DFT results

reaction Rh(hfac)(CO)2* → Rh(CO)2* + hfac* on Rh(211) precovered with 5.6 Al per nm², 1.78 nm² cell, hfac: hexafluoroacetylacetonate / harmonic transition-state theory on r2SCAN+rVV10//rev-vdW-DF2 (remark: the same calculation in rev-vdW-DF2 missed its lab check on clean surfaces' barriers; it may split as it lands; the slab's lower magnetic state isn't used; may be too fast, as any rise to the separated fragments isn't counted; DFT didn't follow the whole path) / log10 of the forward rate constant in s⁻¹ (200 °C): -7.6 / log10 of the forward rate constant in s⁻¹ (300 °C): -4.0 / log10 of the forward rate constant in s⁻¹ (400 °C): -1.4
alpha-quartz silicon(IV) oxide, C<sub>Si</sub>–F<sub>i</sub> center, total spin moment of 1 μB in the -2 charge state and 0 μB in the -3 charge state / r²SCAN (remark: it has rearranged away from the named sites; the pair isn't bound at some charges; an unsure charge correction; this method missed its lab check) / transition level above valence band (-2/-3): 6.15 eV / transition level below conduction band (-2/-3): 0.45 eV
β-Ga<sub>2</sub>O<sub>3</sub> (010), clean surface, ligand transfer O* + Htfac → O-H* + tfac* (tfac = trifluoroacetylacetonate), which hands tfac to a top Ga atom (originally bonded to 3 O), 1.37 nm² surface cell / r2SCAN+rVV10 (remark: not checked against measurements; no saddle was found; the barrier from the intact adsorbed state is unknown; the surface is metastable, as it has a lower form) / activation barrier (from the start of the path): 0.00 eV
homogeneous gas reaction in which WH<sub>3</sub>F<sub>3</sub> and BH<sub>3</sub> swap ligands to yield WH<sub>4</sub>F<sub>2</sub> and BH<sub>2</sub>F / ωB97M-V//ωB97X-D3(BJ) (remark: not checked against measurements) / reaction enthalpy at 298 K: -26.3 kJ/mol / Gibbs energy of reaction at 100 °C and 1 bar: -28.7 kJ/mol / Gibbs energy of reaction at 200 °C and 1 bar: -29.2 kJ/mol / Gibbs energy of reaction at 300 °C and 1 bar: -29.6 kJ/mol / Gibbs energy of reaction at 400 °C and 1 bar: -29.8 kJ/mol
amorphous In-Zn oxide (In:Zn = 2:1), In atom (bonded to 5 O; to 6 O without the defect; 2.39 Å from the defect) at an O vacancy (charge +2; the missing O was bonded to 3 In; nearest metals In at 2.3 Å, In at 2.3 Å, In at 2.4 Å, Zn at 3.1 Å and In at 3.6 Å) / HSE06 on r2SCAN geometries (remark: such values missed their lab check, which had only other elements; a learned potential made the glass) / quadrupole coupling C_Q of ¹¹⁵In: 273 MHz
amorphous Ga-Zn oxide (Ga:Zn = 1:1), O atom (neighbours Ga at 1.83 Å (which has 4 O), Ga at 1.87 Å (4 O), Zn at 2.07 Å (4 O)), defect-free, quenched sample 6 / r2SCAN ΔSCF (remark: not checked against measurements; a learned potential made the glass) / core-level O 1s binding-energy shift (relative to its element's mean in the defect-free film): 0.31 eV
a-InGaZnO<sub>4</sub> (low density, 4.75 g/cc), O atom (neighbours Ga at 1.84 Å (which has 4 O), Ga at 1.89 Å (4 O), Ga at 1.92 Å (4 O)), non-defective cell, melt-quench realization 7, spectrum broadened by 1 eV, photon energies calibrated using the experimental ZnO peak / r2SCAN with a full core hole (remark: not checked against measurements; a learned potential made the glass) / peak cross-section of the O K-edge absorption (the only peak): 1.29 Mb
hexagonal germanium oxide, O-vacancy-assisted migration of O-site C, path: the lowest for long-range travel, charge 0 / GGA-PBEsol (remark: a rival form or path lies close; not checked against measurements) / migration volume (positive if pressure raises the barrier): 9.7 Å³